crystal  case  theory  remark  mixing enthalpy ΔH_mix with respect to Nb₃SnS₈ and Nb₃SnSe₈ in the same 2D structure [meV/atom]
Nb₃SnSe₅S₃  atomically thin sheet  PBEsol  doubtful: the cell and its end members may not have kept one structure  5.608
Nb₃SnSe₂S₆  atomically thin sheet  GFN1-xTB (tight binding)  doubtful: the cell and its end members may not have kept one structure  -20.82